Simulation summary

When CeBaTl2Se4 [P2/m] is calculated with r²SCAN+rVV10, the formation enthalpy is -1.44 eV per atom.
When Ru3Fe3MgP4 [P-6m2] is calculated with r2SCAN, the formation enthalpy is -0.45 eV per atom.